Simulation summary

Task: estimate the DFT-r2SCAN result for MnTiO4 (Pmn21).
Answer: energy of formation -2.65 eV/atom

Task: estimate the r2SCAN+rVV10 result for TlF (I-43d).
Answer: energy of formation -1.71 eV/atom
Experiment gives TlF (Pbcm) a formation enthalpy of -325 kJ/mol (298 K).

Q: What does DFT-r2SCAN give for Mg3Ni2Al (Fd-3m)?
A: The energy of formation is -0.32 eV/atom.

Task: estimate the DFT-r2SCAN result for Mn6Ir2N (P4/mmm).
Answer: energy of formation -0.44 eV/atom

Q: What does DFT-r2SCAN give for Ir3Si2 (P-3m1)?
A: The energy of formation is -0.68 eV/atom.

Q: What does r2SCAN+U give for 6H-SrMnO3 (P63/mmc)?
A: The energy of formation is -2.54 eV/atom.

Q: What does DFT-PBE give for ScZrPt (Fddd)?
A: The energy of formation is -0.81 eV/atom.

Task: estimate the optB86b-vdW result for Cs2PdBr4 (P4/mmm).
Answer: energy of formation -1.23 eV/atom

Q: What does HSEsol give for vacancy-ordered double perovskite Rb2SnBr6?
A: The energy of formation is -1.33 eV/atom.

Q: What does DFT-r2SCAN give for Th3PaO8 (Pm-3m)?
A: The energy of formation is -4.09 eV/atom.

Q: What does r2SCANh give for Lu10Mg3Ti3O24 (P-1)?
A: The energy of formation is -3.62 eV/atom.

Task: estimate the DFT-r2SCAN result for scheelite LiHoF4.
Answer: energy of formation -4.10 eV/atom